Simulation summary

crystal; case; method; remark; result
outward diffusion of N at the Al-terminated θ-CuAl2(001) surface; the most weakly bound atom of an adsorbed layer of 9.6 N atoms/nm² (7 per cell), with the others left on the surface, from its most stable site 2.15 to 4.3 Å deep to that up to 2.15 Å deep; rev-vdW-DF2; "not checked against measurements; the layer reconstructs the surface, and other reconstructions may be lower; a whole plane shifted sideways, so it may depend on the slab's size; metastable, as a structure with another adatom moved lies lower; a lower minimum on the inner side makes the barrier from there higher; the saddle leads to a state with another adatom moved"; "overall barrier (without zero-point energy) 1.20 eV; zero-point correction to the barrier -0.03 eV; rate prefactor (300 °C) 9.4e+12 s⁻¹"
surface step HI* + Cl* → HCl* + I* on an Ru(0001) slab carrying 7.9 preadsorbed Cl atoms per nm²; slab area 1.02 × 10⁻¹⁴ cm² per cell; r2SCAN+rVV10//rev-vdW-DF2; "the same calculation in rev-vdW-DF2 missed its lab check on clean surfaces' barriers; the barrier may be too high, as the path starts above the reactants' lowest state; it binds differently on the clean surface"; energy of the transition state less that on the clean surface, both relative to the gas 3.12 eV